- Ti4MoIr3 in I4/mmm, neutral Ir-on-Mo antisite, 32-atom cell: r²SCAN average outward displacement of the defect's nearest neighbors 0.021 Å, maximum change in position of a host atom 0.031 Å
- Fr4AuCl3 in Cmmm, neutral Fr vacancy (next to 1 Au and 5 Cl), 32-atom cell: r²SCAN average outward displacement of the defect's nearest neighbors 0.212 Å, maximum change in position of a host atom 0.267 Å
- tetragonal Ir2PdSi2 in P4/mbm, no. 127, neutral Vac_{Ir} center, cell size N_atoms = 40: r²SCAN average outward displacement of the defect's nearest neighbors -0.051 Å, maximum change in position of a host atom 0.125 Å
- orthorhombic Bi3TaO7 in C2221, no. 20, neutral Vac_{Ta} center, cell size N_atoms = 44: r²SCAN average outward displacement of the defect's nearest neighbors 0.460 Å, maximum change in position of a host atom 0.771 Å
- hexagonal Ag2Al in P-62m, no. 189, neutral Vac_{Al} center (site 1 of 2), cell size N_atoms = 27: r²SCAN average outward displacement of the defect's nearest neighbors -0.024 Å, maximum change in position of a host atom 0.072 Å
- rhombohedral AgCuNiSn in R-3m, no. 166, neutral Vac_{Sn} center (next to 6 Cu and 2 Ni), cell size N_atoms = 32: r²SCAN average outward displacement of the defect's nearest neighbors -0.394 Å, maximum change in position of a host atom 2.652 Å
- CdZn5SSe5 in Cm, neutral S-on-Se antisite (site 5 of 5), 36-atom cell: HSE average outward displacement of the defect's nearest neighbors -0.086 Å, maximum change in position of a host atom 0.091 Å
- orthorhombic SrCO3 in Imm2, no. 44, neutral Vac_{O} center (3-fold site), cell size N_atoms = 30: HSE average outward displacement of the defect's nearest neighbors -0.206 Å, maximum change in position of a host atom 0.206 Å